Computed values

Calculations on SrZrO3 (Pnma) (+1% biaxial strain in the (100) plane) with HSE06 yield a distance from Sr to its farthest first-shell neighbor of 2.912 angstrom and a strain perpendicular to the (100) plane of -0.733 %.